Computed values

- SnSi7 (space group P-43m), (210) surface: DFT (r2SCAN) surface energy per unit area 1.31 J/m2
- FeAl<sub>15</sub>Sn<sub>8</sub>O<sub>32</sub> (space group P1): HSEsol (remark: the magnetic order is undecided) largest local moment 3.75 μ_B, spontaneous magnetization 0.08 T
- NiSb<sub>2</sub>O<sub>6</sub> (nickel(II) antimonate) (space group P4<sub>2</sub>/mnm): r2SCAN+U+rVV10 ρ 6.63 g cm⁻³, energy relative to the most stable decomposition products -159 meV atom⁻¹
- YAuAl (space group Pnma): DFT (r2SCAN) cell volume per atom 20.7 Å³ per atom